DFT results

hydroxylated wurtzite ZnO(0001) surface with 5.6 OH per nm² in bridge sites, surface Zn atom (bonded to 4 O; 1.3 Å below the adsorbate-free surface's top heavy atom) beside the adsorbed product of the step OH* + CF3COOH → O2CCF3* + H2O, adsorption density 0.92 nm⁻²
functional: r2SCAN ΔSCF on r2SCAN+rVV10 geometries
remark: its lab check passed, but had no case like this; the slab has an unscreened polarization field; the slab's own field lowers the top's lines by roughly 0.2 eV against the substrate's; its calibration, in a metal, may not carry over; the product may have lower forms
core-level Zn 2p3/2 binding energy (from the vacuum level of the adsorbate-free surface, calibrated to one measured line): 1024.73 eV

amorphous InGaZnO4 bearing 6.9 OH groups per square nanometer, surface Zn atom (bonded to 4 O; 2.6 Å below the adsorbate-free surface's top heavy atom) beside the adsorbed product of the step O-H* + O-HfCl3* → (O)2HfCl2* + HCl (earlier: HfCl4 binds at O-H and loses Cl as HCl), adsorption density 0.86 nm⁻²
functional: r2SCAN ΔSCF on r2SCAN+rVV10 geometries
remark: its lab check passed, but had no case like this; one small patch, and a learned potential made the glass; the surface is metastable, as it has a lower form; its calibration, in a metal, may not carry over; the product may have lower forms
core-level Zn 2p3/2 binding energy (from the vacuum level of the adsorbate-free surface, calibrated to one measured line): 1026.04 eV